Simulation summary

Co17Al15 in P4/mmm was studied in r2SCAN meta-GGA, where its bulk elastic modulus equals 184 GPa.

ReIrSi3 in Pbcn was studied in r2SCAN meta-GGA, where its enthalpy of formation equals -0.5 eV per atom.